| formula | system | method | remark | result |
|---|---|---|---|---|
| amorphous In-Ga-Zn oxide (In:Ga:Zn = 3:1:2) | Zn atom (bonded to 4 O at 1.96 to 2.10 Å), defect-free, quenched sample 4 | LAK on r2SCAN geometries | such values missed their lab check; a learned potential made the glass | quadrupole coupling C_Q of ⁶⁷Zn -22.9 MHz |
| amorphous Ga-Zn-O with Ga:Zn = 1:5 | Zn atom (with a share of the trapped electrons; neighbours O at 1.88 and 2.07 Å; nearest metal Zn at 2.54 Å; 4.51 Å from the defect) at interstitial H (charge -1; as a hydroxyl; nearest metals Zn at 2.4 Å, Zn at 2.4 Å, Zn at 2.6 Å, Zn at 2.6 Å and Zn at 3.3 Å) | r²SCAN | such values missed their lab check; a learned potential made the glass; it may ionize in a larger cell; metals trap two of the electrons, and in HSE06 such forms are almost never as stable as charge +1; includes a lasting rearrangement of the glass; the sign means little, as η is near 1 | quadrupole coupling C_Q of ⁶⁷Zn 39.0 MHz; field-gradient asymmetry η 0.86 |
| amorphous In-Ga-Zn oxide (In:Ga:Zn = 1:3:6) | Zn atom (bonded to 4 O; 2.87 Å from the defect) at interstitial H (charge -1; as H on metal; nearest metals Zn at 1.6 Å, Ga at 2.4 Å, Zn at 2.8 Å, Zn at 2.9 Å and Zn at 3.0 Å) | LAK on r2SCAN geometries | such values missed their lab check; a learned potential made the glass; usually not the lowest form at this charge | quadrupole coupling C_Q of ⁶⁷Zn -20.6 MHz |
| glassy InGaZnO4 | Zn atom (bonded to 4 O; 3.11 Å from the defect) at an O vacancy (charge +2; the missing O was bonded to 2 In, 1 Ga and 1 Zn; nearest metals Zn at 2.5 Å, In at 2.5 Å, Ga at 2.7 Å, In at 2.8 Å and Zn at 3.1 Å) | LAK on r2SCAN geometries | such values missed their lab check; a learned potential made the glass | quadrupole coupling C_Q of ⁶⁷Zn 23.5 MHz |
| amorphous In-Zn-O with In:Zn = 1:3 | Zn atom (bonded to 4 O; 3.10 Å from the defect) at an O vacancy holding one H (charge -1; as H on metal; the missing O was bonded to 2 In and 2 Zn; nearest metals Zn at 1.8 Å, In at 2.0 Å, In at 2.3 Å, Zn at 2.4 Å and Zn at 3.3 Å) | HSE06 on r2SCAN geometries | such values missed their lab check; a learned potential made the glass; it may ionize in a larger cell; metals trap two of the electrons, and in HSE06 such forms are almost never as stable as charge +1 | quadrupole coupling C_Q of ⁶⁷Zn 17.8 MHz |
| amorphous In-Zn-O with In:Zn = 1:5 | Zn atom (bonded to 4 O; 3.57 Å from the defect) at interstitial H (charge -1; as H on metal; nearest metals Zn at 1.7 Å, Zn at 1.9 Å, Zn at 2.3 Å, Zn at 2.6 Å and Zn at 3.1 Å) | r²SCAN | such values missed their lab check; a learned potential made the glass; usually not the lowest form at this charge | quadrupole coupling C_Q of ⁶⁷Zn 24.2 MHz; field-gradient asymmetry η 0.56 |
| a-InGaZnO (In:Ga:Zn = 1:1:4) | Zn atom (bonded to 4 O at 1.94 to 2.15 Å), quenched structure 4, no defects | r²SCAN | such values missed their lab check; a learned potential made the glass; the sign means little, as η is near 1 | quadrupole coupling C_Q of ⁶⁷Zn -22.8 MHz; field-gradient asymmetry η 0.99 |
| amorphous In-Zn oxide (In:Zn = 1:2) | Zn atom (bonded to 4 O; 2.05 Å from the defect) at an O vacancy holding one H (charge -1; as H on metal; the missing O was bonded to 2 In and 2 Zn; nearest metals Zn at 1.9 Å, Zn at 2.0 Å, In at 2.2 Å, In at 2.4 Å and Zn at 3.3 Å) | r²SCAN | such values missed their lab check; a learned potential made the glass; it may ionize in a larger cell; metals trap two of the electrons, and in HSE06 such forms are almost never as stable as charge +1 | quadrupole coupling C_Q of ⁶⁷Zn -27.3 MHz; field-gradient asymmetry η 0.11 |